{"formula": "PbCdTe₂(10-10) slab", "sg": "No. 166", "case": "7.8 Å film", "xc": "LDA", "valence band maximum below the vacuum level [eV]": 5.1}
{"formula": "chromatite (CaCrO₄)", "case": "(110) surface, 10.4 Å film", "xc": "PBE", "remark": "doubtful", "valence band maximum below the vacuum level [eV]": 7.5}
{"formula": "ordered Ga₀.₇₅Al₀.₂₅As(010) slab", "sg": "No. 8", "case": "6.1 Å film", "xc": "PBE", "valence band maximum below the vacuum level [eV]": 5.3}
{"formula": "InGaAl₂P₄(010) slab", "sg": "No. 8", "case": "4.0 Å film", "xc": "HSE06@PBE", "valence band maximum below the vacuum level [eV]": 6.3}
{"formula": "moganite (SiO₂)", "sg": "No. 15", "case": "(001) surface, 3.4 Å film", "xc": "HSE06@PBE", "valence band maximum below the vacuum level [eV]": 9.7, "experiment": "SiO2 (amorphous): ionisation energy 9.4 eV"}
{"formula": "ScAlO₃ perovskite(001) slab", "sg": "No. 62", "case": "5.0 Å film", "xc": "PBE", "valence band maximum below the vacuum level [eV]": 6.0}
{"formula": "Cd₃ZnSe₂Te₂(010) slab", "sg": "No. 8", "case": "4.4 Å film", "xc": "HSE06@PBE", "valence band maximum below the vacuum level [eV]": 6.1}
{"formula": "w-BN(11-20) slab", "sg": "No. 186", "case": "5.1 Å film", "xc": "PBE", "valence band maximum below the vacuum level [eV]": 6.4}
{"formula": "Sr₂MgB₂O₆(100) slab", "sg": "No. 12", "case": "3.9 Å film", "xc": "RPBE", "valence band maximum below the vacuum level [eV]": 3.5}
{"formula": "GaAl₂AsSb₂(100) slab", "sg": "No. 44", "case": "8.5 Å film", "xc": "r2SCAN+D3(BJ)", "valence band maximum below the vacuum level [eV]": 5.2}
{"formula": "SnBiSbTe₄", "sg": "No. 160", "case": "2D sheet, 1 layer", "xc": "PBE0", "remark": "doubtful", "valence band maximum below the vacuum level [eV]": 5.6}
{"formula": "MgSb₂O₆(100) slab", "sg": "No. 136", "case": "4.7 Å film", "xc": "r²SCAN", "valence band maximum below the vacuum level [eV]": 8.4}